Calculated properties

Formula, Space group, Case, Method, Average volume per atom [Å3/atom]
PdNi2ZnSb4, P2/m, -1.5% biaxial strain in the (100) plane, MACE-MPA-0 (machine-learned potential), 19.4